NaMg8Hg22RuSe32 [#35] by r2SCAN+rVV10 → formation energy -0.51 eV per atom
TcHg7GeAs6P6 [#146] by r2SCAN+rVV10 → formation energy 0.16 eV per atom
LiNbO3-type MnTiO3 by hybrid DFT (HSE06) → formation energy -2.71 eV per atom; vs lab value: MnTiO3 (R-3): formation enthalpy -1358.5 kJ/mol (298 K)
La2CoNi [#38] by DFT (r2SCAN) → formation energy -0.08 eV per atom
CrPt5Si [#123] by DFT (r2SCAN) → formation energy -0.52 eV per atom
K2PdHg2 [#64] by optB86b-vdW → formation energy -0.25 eV per atom
DyRuBeB [P212121] by DFT (r2SCAN) → formation energy -0.52 eV per atom
FeSi23O47F [#1] by DFT (r2SCAN) → formation energy -2.96 eV per atom
LiTa2S6 [#162] by r2SCAN+D4 → formation energy -1.01 eV per atom
AcSi [#63] by r2SCAN+rVV10 → formation energy -0.68 eV per atom
CaGeWO6 [#33] by DFT (r2SCAN) → formation energy -2.46 eV per atom
PbO [#88] by hybrid DFT (HSE06) → formation energy -1.01 eV per atom; vs lab value: PbO (phase not stated): formation enthalpy -217.86 kJ/mol (298 K)
LiMg2Al5Te10 [#82] by r2SCAN+rVV10 → formation energy -0.71 eV per atom
LiSiO(OH)3 [#7] by r2SCAN+D4 → formation energy -1.92 eV per atom
nickeline (NiAs) [#194] by DFT (PBEsol) → formation energy -0.33 eV per atom; vs lab value: formation enthalpy -72 kJ/mol (hexagonal, 298 K)
LiSr2MgZnGaN4 [#4] by HSEsol → formation energy -0.66 eV per atom